DFT results

According to r2SCAN meta-GGA, a Ga atom (with a share of the trapped electrons; neighbours O at 1.83, 1.85 and 1.88 Å; nearest metal Zn at 2.70 Å; 1.62 Å from the defect) at an O vacancy (charge 0; the missing O was bonded to 1 Ga and 2 Zn; nearest metals Zn at 1.6 Å, Zn at 1.6 Å, Ga at 1.6 Å, Zn at 3.3 Å and Zn at 3.4 Å) in amorphous gallium-zinc oxide (1:2 Ga:Zn) (remark: not checked against measurements; a learned potential made the glass; with the core hole its sign may differ) has a Ga 1s binding energy shift without final-state effects, relative to the Ga average in the defect-free film of -0.11 eV and an initial-state gallium 1s core-electron binding energy minus that of the same atom without the defect of 0.66 eV.
According to r2SCAN meta-GGA, a Ga atom (bonded to 5 O; 3.42 Å from the defect) at an O vacancy with two H 3.9 and 4.1 Å away (charge 0; as two H on metals; the missing O was bonded to 3 Ga; the metals nearest to the vacant site are Ga at 2.1 Å, Ga at 2.1 Å, Ga at 2.8 Å, Ga at 2.9 Å and Ga at 2.9 Å) in amorphous indium-gallium oxide (1:5 In:Ga) (remark: not checked against measurements; a learned potential made the glass; includes a lasting rearrangement of the glass; with the core hole its sign may differ) has a Ga 1s binding energy shift without final-state effects, relative to the Ga average in the defect-free film of -0.29 eV and an initial-state gallium 1s core-electron binding energy minus that of the same atom without the defect of -0.42 eV.
According to r2SCAN meta-GGA, a Ga atom (bonded to 4 O; to 5 O without the defect; 2.70 Å from the defect) at an O vacancy (charge +2; the missing O was bonded to 3 Ga; nearest metals Ga at 2.0 Å, Ga at 2.1 Å, Ga at 2.7 Å, Ga at 2.9 Å and Ga at 3.3 Å) in amorphous gallium-zinc oxide (5:1 Ga:Zn) (remark: not checked against measurements; a learned potential made the glass; includes a lasting rearrangement of the glass; without the cell's charged background, about 0.2 eV higher per unit of positive charge; with the core hole its sign may differ) has a Ga 1s binding energy shift without final-state effects, relative to the Ga average in the defect-free film of 0.19 eV and an initial-state gallium 1s core-electron binding energy minus that of the same atom without the defect of 0.25 eV.
At the r2SCAN meta-GGA level, a Ga atom (bonded to 4 O; 3.59 Å from the defect) at an O vacancy with one H 2.5 Å away (charge -1; as H on metal; the missing O was bonded to 3 Ga; the metals nearest to the vacant site are Ga at 1.1 Å, Ga at 1.6 Å, Ga at 2.5 Å, Ga at 3.1 Å and Ga at 3.4 Å) in amorphous Ga$_2$O$_3$ (remark: not checked against measurements; a learned potential made the glass; metals trap two of the electrons; without the cell's charged background, about 0.2 eV higher per unit of positive charge; with the core hole its sign may differ) shows a Ga 1s binding energy shift without final-state effects, relative to the Ga average in the defect-free film of 0.46 eV and an initial-state gallium 1s core-electron binding energy minus that of the same atom without the defect of 0.15 eV.
According to r2SCAN meta-GGA, a Ga atom (bonded to 4 O; 3.56 Å from the defect) at an O vacancy (charge +2; the missing O was bonded to 1 In and 2 Ga; nearest metals In at 2.3 Å, Ga at 2.3 Å, Ga at 2.4 Å, In at 2.9 Å and In at 3.4 Å) in amorphous In-Ga-Zn oxide (In:Ga:Zn = 3:2:1) (remark: not checked against measurements; a learned potential made the glass; includes a lasting rearrangement of the glass; without the cell's charged background, about 0.2 eV higher per unit of positive charge; with the core hole its sign may differ) has a Ga 1s binding energy shift without final-state effects, relative to the Ga average in the defect-free film of 0.07 eV and an initial-state gallium 1s core-electron binding energy minus that of the same atom without the defect of 0.17 eV.
At the r2SCAN meta-GGA level, a Ga atom (bonded to 4 O; 3.17 Å from the defect) at an O vacancy holding one H (charge -1; as H on metal; the missing O was bonded to 2 Ga and 1 Zn; nearest metals Ga at 1.5 Å, Ga at 1.7 Å, Zn at 2.3 Å, Ga at 3.2 Å and Ga at 3.3 Å) in a-InGaZnO (In:Ga:Zn = 1:3:2) (remark: not checked against measurements; a learned potential made the glass; metals trap two of the electrons, and in HSE06 such forms are almost never as stable as charge +1; without the cell's charged background, about 0.2 eV higher per unit of positive charge; with the core hole its sign may differ) shows a Ga 1s binding energy shift without final-state effects, relative to the Ga average in the defect-free film of -0.22 eV and an initial-state gallium 1s core-electron binding energy minus that of the same atom without the defect of -0.16 eV.
At the r2SCAN meta-GGA level, a Ga atom (bonded to 4 O; 3.28 Å from the defect) at interstitial H (charge +1; as a hydroxyl; nearest metals Ga at 2.3 Å, Ga at 2.4 Å, In at 2.8 Å, Ga at 2.9 Å and In at 3.0 Å) in a-InGaZnO (In:Ga:Zn = 1:2:1) (remark: not checked against measurements; a learned potential made the glass; includes a lasting rearrangement of the glass; without the cell's charged background, about 0.2 eV higher per unit of positive charge; with the core hole its sign may differ) shows a Ga 1s binding energy shift without final-state effects, relative to the Ga average in the defect-free film of -0.18 eV and an initial-state gallium 1s core-electron binding energy minus that of the same atom without the defect of 0.05 eV.
At the r2SCAN meta-GGA level, a Ga atom (with a share of the trapped electrons; neighbours O at 1.92, 1.92 and 1.93 Å; nearest metal Zn at 2.54 Å; 1.42 Å from the defect) at an O vacancy with one H 2.5 Å away (charge -1; as H on metal; the missing O was bonded to 2 Ga and 1 Zn; the metals nearest to the vacant site are Ga at 1.4 Å, Zn at 1.6 Å, Ga at 2.9 Å, Ga at 3.4 Å and Zn at 3.4 Å) in amorphous In-Ga-Zn oxide (In:Ga:Zn = 2:3:1) (remark: not checked against measurements; a learned potential made the glass; metals trap two of the electrons, and in HSE06 such forms are almost never as stable as charge +1; without the cell's charged background, about 0.2 eV higher per unit of positive charge; with the core hole its sign may differ) shows a Ga 1s binding energy shift without final-state effects, relative to the Ga average in the defect-free film of -0.30 eV and an initial-state gallium 1s core-electron binding energy minus that of the same atom without the defect of -0.34 eV.
At the r2SCAN meta-GGA level, a Ga atom (bonded to 4 O; 3.46 Å from the defect) at an O vacancy holding two H (charge +2; as one H on metal and a hydroxyl; the missing O was bonded to 1 In and 2 Ga; nearest metals Ga at 2.0 Å, Ga at 2.1 Å, In at 2.4 Å, In at 3.0 Å and Ga at 3.7 Å) in amorphous indium-gallium oxide (2:1 In:Ga) (remark: not checked against measurements; a learned potential made the glass; without the cell's charged background, about 0.2 eV higher per unit of positive charge; with the core hole its sign may differ) shows a Ga 1s binding energy shift without final-state effects, relative to the Ga average in the defect-free film of 0.49 eV and an initial-state gallium 1s core-electron binding energy minus that of the same atom without the defect of 0.12 eV.
According to r2SCAN meta-GGA, a Ga atom (with a share of the trapped electrons; neighbours O at 1.88, 1.89 and 1.89 Å; nearest metal In at 2.75 Å; 1.5 Å from the defect) at an O vacancy (charge 0; the missing O was bonded to 2 In and 1 Ga; nearest metals Ga at 1.5 Å, In at 1.6 Å, In at 2.3 Å, In at 3.2 Å and In at 3.5 Å) in a-InGaZnO (In:Ga:Zn = 10:1:1) (remark: not checked against measurements; a learned potential made the glass; with the core hole its sign may differ) has a Ga 1s binding energy shift without final-state effects, relative to the Ga average in the defect-free film of 0.54 eV and an initial-state gallium 1s core-electron binding energy minus that of the same atom without the defect of 0.50 eV.
At the r2SCAN meta-GGA level, a Ga atom (neighbours O at 1.88, 1.89, 1.93 and 2.16 Å; H at 1.61 Å; nearest metal In at 2.99 Å; 1.61 Å from the defect) at an O vacancy holding two H (charge 0; as two H on metals; the missing O was bonded to 3 Ga; nearest metals Ga at 1.9 Å, Ga at 2.3 Å, Ga at 2.7 Å, Ga at 3.0 Å and Ga at 3.3 Å) in amorphous In-Ga oxide (In:Ga = 1:2) (remark: not checked against measurements; a learned potential made the glass; includes a lasting rearrangement of the glass; with the core hole its sign may differ) shows a Ga 1s binding energy shift without final-state effects, relative to the Ga average in the defect-free film of -0.13 eV and an initial-state gallium 1s core-electron binding energy minus that of the same atom without the defect of -0.23 eV.
At the r2SCAN meta-GGA level, a Ga atom (neighbours O at 1.81, 1.82 and 1.83 Å; H at 1.74 Å; nearest metal Ga at 2.90 Å; 1.74 Å from the defect) at an O vacancy holding one H (charge +1; as H on metal; the missing O was bonded to 1 In and 2 Ga; nearest metals Ga at 1.9 Å, Ga at 1.9 Å, In at 2.4 Å, In at 3.4 Å and Ga at 3.5 Å) in amorphous indium-gallium oxide (1:1 In:Ga) (remark: not checked against measurements; a learned potential made the glass; without the cell's charged background, about 0.2 eV higher per unit of positive charge; with the core hole its sign may differ) shows a Ga 1s binding energy shift without final-state effects, relative to the Ga average in the defect-free film of 0.57 eV and an initial-state gallium 1s core-electron binding energy minus that of the same atom without the defect of 0.69 eV.
According to r2SCAN meta-GGA, a Ga atom (bonded to 4 O; 3.19 Å from the defect) at interstitial H (charge -1; as a hydroxyl; nearest metals Zn at 2.1 Å, Zn at 2.3 Å, Zn at 2.4 Å, In at 2.5 Å and In at 2.7 Å) in a-InGaZnO (In:Ga:Zn = 2:1:3) (remark: not checked against measurements; a learned potential made the glass; the structure isn't a minimum in HSE06; metals trap two of the electrons, and in HSE06 such forms are almost never as stable as charge +1; includes a lasting rearrangement of the glass; without the cell's charged background, about 0.2 eV higher per unit of positive charge; with the core hole its sign may differ) has a Ga 1s binding energy shift without final-state effects, relative to the Ga average in the defect-free film of -0.08 eV and an initial-state gallium 1s core-electron binding energy minus that of the same atom without the defect of -0.13 eV.
At the r2SCAN meta-GGA level, a Ga atom (bonded to 5 O; to 4 O without the defect; 3.43 Å from the defect) at interstitial H (charge -1; as H on metal; nearest metals Ga at 1.6 Å, Ga at 2.5 Å, Zn at 2.7 Å, Ga at 2.8 Å and Zn at 3.0 Å) in amorphous Ga-Zn oxide (Ga:Zn = 1:1) (remark: not checked against measurements; a learned potential made the glass; usually not the lowest form at this charge; includes a lasting rearrangement of the glass; without the cell's charged background, about 0.2 eV higher per unit of positive charge; with the core hole its sign may differ) shows a Ga 1s binding energy shift without final-state effects, relative to the Ga average in the defect-free film of -0.37 eV and an initial-state gallium 1s core-electron binding energy minus that of the same atom without the defect of -0.23 eV.
According to r2SCAN meta-GGA, a Ga atom (with a share of the trapped electrons; neighbours O at 1.88, 1.89 and 1.97 Å; nearest metal Zn at 2.33 Å; 3.94 Å from the defect) at interstitial H (charge -1; as a hydroxyl; nearest metals Zn at 2.4 Å, Ga at 2.5 Å, Zn at 2.6 Å, Ga at 2.6 Å and In at 3.1 Å) in a-InGaZnO (In:Ga:Zn = 1:4:1) (remark: not checked against measurements; a learned potential made the glass; metals trap two of the electrons, and in HSE06 such forms are almost never as stable as charge +1; includes a lasting rearrangement of the glass; without the cell's charged background, about 0.2 eV higher per unit of positive charge; with the core hole its sign may differ) has a Ga 1s binding energy shift without final-state effects, relative to the Ga average in the defect-free film of -0.33 eV and an initial-state gallium 1s core-electron binding energy minus that of the same atom without the defect of -0.32 eV.
According to r2SCAN meta-GGA, a Ga atom (bonded to 5 O; 3.46 Å from the defect) at an O vacancy (charge +2; the missing O was bonded to 2 Ga and 1 Zn; nearest metals Ga at 1.9 Å, Ga at 2.1 Å, Zn at 2.5 Å, Ga at 3.4 Å and Ga at 3.5 Å) in amorphous gallium-zinc oxide (2:1 Ga:Zn) (remark: not checked against measurements; a learned potential made the glass; without the cell's charged background, about 0.2 eV higher per unit of positive charge; with the core hole its sign may differ) has a Ga 1s binding energy shift without final-state effects, relative to the Ga average in the defect-free film of -0.14 eV and an initial-state gallium 1s core-electron binding energy minus that of the same atom without the defect of 0.23 eV.